Compound & Case & Method & Remark & Arrhenius activation energy for reaction from the adsorbed state (250 °C) [eV] & Base-10 logarithm of the unimolecular rate constant from the adsorbed state in s⁻¹ at 250 °C & log10 of the rate constant of the reverse reaction in s⁻¹ at 250 °C & log10 of the reactive uptake coefficient at 250 °C \\
\hline
NH$_2$/NH-terminated amorphous Si$_3$N$_4$ (4.3 NH$_2$/nm², 4.3 NH/nm²) & reaction N-H* + BuCHCH2 → N-(BuCHCH2·H)* (BuCHCH2 = 1-hexene), 1.16 nm² supercell, gas pressure 10 Pa & transition-state theory on optB88-vdW//r2SCAN+rVV10 & r2SCAN+rVV10 missed its lab check on sticking probabilities; its edge-sharing tetrahedra may be unusually reactive; one patch of a glass that a learned potential made; the slab has a lower form & 1.97 & -8.5 & -8.5 & -18.6 \\